Calculated properties

| crystal | system | functional | shortest F bond length at the most stable site at the domain wall [angstrom] | Q_B(F), lowest-energy site at the wall [e] | d_min(F) in the preferred domain [angstrom] | net Bader charge of F in the lower-energy domain [e] |
|---|---|---|---|---|---|---|
| F substituting for N at the 180° domain wall on (10-10) in wurtzite GaN | zigzag inversion domain boundary (IDB*), charge state q = +2, one defect per 99 Å² of wall | r2SCAN+rVV10 | 2.11 | -0.83 | 2.17 | -0.83 |
| F in place of O at the 180° domain wall on (010) in polar orthorhombic (Pca21) Hf0.5Zr0.5O2 | with the tetragonal pattern reversed and the polar layers in register, which is locally Pbca, cations ordered in planes that alternate along c, charge +1, defect at (0.25, 0.75, 0.25) of the non-polar parent's cell, 3-fold O site, one defect per 53 Å² of wall | r2SCAN+rVV10 | 2.15 | -0.82 | 2.14 | -0.82 |
| F in place of O at the 180° domain wall on (010) in polar orthorhombic (Pca21) HfO2 | with the tetragonal pattern reversed and the polar layers in register, which is locally Pbca, charge +1, defect at (0.25, 0.75, 0.25) of the non-polar parent's cell, 3-fold O site, one defect per 53 Å² of wall | r2SCAN+rVV10 | 2.14 | -0.82 | 2.14 | -0.82 |